{"formula": "monoclinic Pr(OH)2Cl", "sg": "P21/m", "xc": "DFT (r2SCAN)", "volume [Å³ per atom]": 13.0}
{"formula": "Cs3K3MnCl8", "sg": "R-3m", "xc": "r2SCAN+U+rVV10", "volume [Å³ per atom]": 35.6}
{"formula": "tetragonal Ca2CuO2I2", "sg": "I4/mmm", "xc": "r2SCAN+rVV10", "volume [Å³ per atom]": 21.1}
{"formula": "monoclinic Cs2PuI4Br2", "sg": "C2/m", "xc": "r2SCAN+rVV10", "volume [Å³ per atom]": 42.3}
{"formula": "monoclinic SrAuTeO6", "sg": "C2", "xc": "DFT (r2SCAN)", "volume [Å³ per atom]": 14.7}
{"formula": "monoclinic FrLa(CO3)2", "sg": "C2/c", "xc": "DFT (r2SCAN)", "volume [Å³ per atom]": 16.2}
{"formula": "tetragonal V2Mn2Fe2GeSi", "sg": "P-4m2", "xc": "DFT (r2SCAN)", "volume [Å³ per atom]": 11.1}
{"formula": "monoclinic Sb2Se", "sg": "C2/m", "xc": "r2SCAN+rVV10", "volume [Å³ per atom]": 27.4}